Calculated properties

## gaseous BF2(OH), name: difluoro(hydroxy)borane
G0W0@ωB97X-D3(BJ)//ωB97X-D3(BJ) results
binding energy of occupied level 1, counted from the highest, with levels of like energy grouped: 14.0 eV
binding energy of occupied level 2, counted from the highest, with levels of like energy grouped: 14.8 eV
binding energy of occupied level 3, counted from the highest, with levels of like energy grouped: 15.9 eV
binding energy of occupied level 4, counted from the highest, with levels of like energy grouped: 16.2 eV
binding energy of occupied level 5, counted from the highest, with levels of like energy grouped: 16.9 eV
binding energy of occupied level 6, counted from the highest, with levels of like energy grouped: 17.9 eV

## gaseous SiH3(iBu), name: isobutylsilane
G0W0@ωB97X-D3(BJ)//ωB97X-D3(BJ) results
binding energy of occupied level 1, counted from the highest, with levels of like energy grouped: 10.9 eV
binding energy of occupied level 2, counted from the highest, with levels of like energy grouped: 11.8 eV
binding energy of occupied level 3, counted from the highest, with levels of like energy grouped: 12.2 eV
binding energy of occupied level 4, counted from the highest, with levels of like energy grouped: 12.5 eV
binding energy of occupied level 5, counted from the highest, with levels of like energy grouped: 12.8 eV
binding energy of occupied level 6, counted from the highest, with levels of like energy grouped: 13.8 eV

## gaseous Mg(SiH3)2, name: bis(silyl)magnesium
G0W0@ωB97X-D3(BJ)//ωB97X-D3(BJ) results
binding energy of occupied level 1, counted from the highest, with levels of like energy grouped: 8.7 eV

## gaseous CF3CF2CHF2, name: 1,1,1,2,2,3,3-heptafluoropropane
G0W0@ωB97X-D3(BJ)//ωB97X-D3(BJ) results
binding energy of occupied level 1, counted from the highest, with levels of like energy grouped: 13.4 eV
binding energy of occupied level 2, counted from the highest, with levels of like energy grouped: 15.0 eV
binding energy of occupied level 3, counted from the highest, with levels of like energy grouped: 16.0 eV
binding energy of occupied level 4, counted from the highest, with levels of like energy grouped: 16.2 eV
binding energy of occupied level 5, counted from the highest, with levels of like energy grouped: 16.6 eV
binding energy of occupied level 6, counted from the highest, with levels of like energy grouped: 17.2 eV

## gaseous SnH(vinyl), name: hydrido(vinyl)tin
G0W0@ωB97X-D3(BJ)//ωB97X-D3(BJ) results
binding energy of occupied level 1, counted from the highest, with levels of like energy grouped: 8.6 eV

## gaseous Mo(iPrCp)H2, name: dihydrido(isopropylcyclopentadienyl)molybdenum
G0W0@ωB97X-D3(BJ)//ωB97X-D3(BJ) results
remark: not checked against measurements
binding energy of occupied level 1, counted from the highest, with levels of like energy grouped: 7.6 eV
binding energy of occupied level 2, counted from the highest, with levels of like energy grouped: 8.0 eV
binding energy of occupied level 3, counted from the highest, with levels of like energy grouped: 8.5 eV
binding energy of occupied level 4, counted from the highest, with levels of like energy grouped: 8.9 eV
binding energy of occupied level 5, counted from the highest, with levels of like energy grouped: 9.3 eV
binding energy of occupied level 6, counted from the highest, with levels of like energy grouped: 9.4 eV

## gaseous GaMe(NMe2)2, name: bis(dimethylamido)(methyl)gallium
G0W0@ωB97X-D3(BJ)//ωB97X-D3(BJ) results
binding energy of occupied level 1, counted from the highest, with levels of like energy grouped: 7.8 eV

## gaseous ZrFCl, name: chlorofluorozirconium
G0W0@ωB97X-D3(BJ)//ωB97X-D3(BJ) results
remark: not checked against measurements
binding energy of occupied level 1, counted from the highest, with levels of like energy grouped: 7.5 eV
binding energy of occupied level 2, counted from the highest, with levels of like energy grouped: 7.8 eV
binding energy of occupied level 3, counted from the highest, with levels of like energy grouped: 11.9 eV
binding energy of occupied level 4, counted from the highest, with levels of like energy grouped: 12.6 eV
binding energy of occupied level 5, counted from the highest, with levels of like energy grouped: 14.8 eV
binding energy of occupied level 6, counted from the highest, with levels of like energy grouped: 15.3 eV

## gaseous AsHPh, name: hydrido(phenyl)arsenic
G0W0@ωB97X-D3(BJ)//ωB97X-D3(BJ) results
remark: not checked against measurements
binding energy of occupied level 1, counted from the highest, with levels of like energy grouped: 7.8 eV
binding energy of occupied level 2, counted from the highest, with levels of like energy grouped: 9.5 eV
binding energy of occupied level 3, counted from the highest, with levels of like energy grouped: 10.0 eV
binding energy of occupied level 4, counted from the highest, with levels of like energy grouped: 10.1 eV
binding energy of occupied level 5, counted from the highest, with levels of like energy grouped: 10.3 eV
binding energy of occupied level 6, counted from the highest, with levels of like energy grouped: 11.8 eV

## gaseous MoCl5(OMe2), name: pentachloro(dimethyl ether)molybdenum
G0W0@ωB97X-D3(BJ)//ωB97X-D3(BJ) results
remark: not checked against measurements
binding energy of occupied level 1, counted from the highest, with levels of like energy grouped: 9.2 eV
binding energy of occupied level 2, counted from the highest, with levels of like energy grouped: 10.5 eV
binding energy of occupied level 3, counted from the highest, with levels of like energy grouped: 11.0 eV
binding energy of occupied level 4, counted from the highest, with levels of like energy grouped: 11.2 eV
binding energy of occupied level 5, counted from the highest, with levels of like energy grouped: 11.3 eV
binding energy of occupied level 6, counted from the highest, with levels of like energy grouped: 11.7 eV

## gaseous GeMe3(O2CH), name: (formato)trimethylgermane
G0W0@ωB97X-D3(BJ)//ωB97X-D3(BJ) results
binding energy of occupied level 1, counted from the highest, with levels of like energy grouped: 10.7 eV
binding energy of occupied level 2, counted from the highest, with levels of like energy grouped: 10.8 eV
binding energy of occupied level 3, counted from the highest, with levels of like energy grouped: 11.0 eV
binding energy of occupied level 4, counted from the highest, with levels of like energy grouped: 11.8 eV
binding energy of occupied level 5, counted from the highest, with levels of like energy grouped: 12.2 eV
binding energy of occupied level 6, counted from the highest, with levels of like energy grouped: 14.1 eV

## gaseous PCl3, name: phosphorus trichloride
G0W0@ωB97X-D3(BJ)//ωB97X-D3(BJ) results
binding energy of occupied level 1, counted from the highest, with levels of like energy grouped: 10.5 eV
binding energy of occupied level 2, counted from the highest, with levels of like energy grouped: 11.9 eV
binding energy of occupied level 3, counted from the highest, with levels of like energy grouped: 12.1 eV
binding energy of occupied level 4, counted from the highest, with levels of like energy grouped: 13.1 eV
binding energy of occupied level 5, counted from the highest, with levels of like energy grouped: 14.5 eV
binding energy of occupied level 6, counted from the highest, with levels of like energy grouped: 15.5 eV